r2SCAN gives trigonal HfTi$_{3}$Sn$_{2}$C$_{2}$ (space group P3m1) a real part of the dielectric function at 633 nm of 5.6 and an optical dielectric constant (imaginary part, 633 nm) of 18.